Simulation summary

Mn2B in I4/mcm, +3% biaxial strain in the (001) plane, other dimensions held by DFT (r2SCAN) → mean distance to the nearest neighbour 2.145 Å, shortest distance from Mn to its first shell of neighbours 2.200 Å, longest distance from Mn to its first shell of neighbours 2.759 Å
Ca2GeSe4 in Cmmm, on the lattice of Ca2SnSe4 by DFT (r2SCAN) → mean distance to the nearest neighbour 2.724 Å, mean distance from the Ge site to its 6 nearest neighbours 2.657 Å
Cu3Ag3Co2 in Amm2, +4.5% shear strain between [010] and [001] by DFT-PBEsol → mean distance to the nearest neighbour 2.516 Å, shortest distance from Ag to its first shell of neighbours 2.603 Å, longest distance from Ag to its first shell of neighbours 2.990 Å
CoRu8 in I4/mmm, on the lattice of Fe8Co by DFT (r2SCAN) → mean distance to the nearest neighbour 2.431 Å, mean distance from the Ru site to its 8 nearest neighbours 2.479 Å
NbZrLaO6 in P-31c, on the lattice of LaTiNbO6 by hybrid DFT (HSE06) → mean distance to the nearest neighbour 2.014 Å, mean distance from the Zr site to its 6 nearest neighbours 2.046 Å
MnNaKCl6 in C2, spins up-up-down by DFT-PBEsol → mean distance to the nearest neighbour 2.412 Å
Ge3Si2C in P3m1, +1.5% shear strain between [11-20] and [0001] by DFT (r2SCAN) → mean distance to the nearest neighbour 2.192 Å, shortest distance from C to its first shell of neighbours 2.004 Å, longest distance from C to its first shell of neighbours 2.207 Å
Mg2In3 in R-3m, -4.5% biaxial strain in the (11-20) plane, other dimensions held by DFT (r2SCAN) → mean distance to the nearest neighbour 2.930 Å, shortest distance from In to its first shell of neighbours 2.923 Å, longest distance from In to its first shell of neighbours 3.397 Å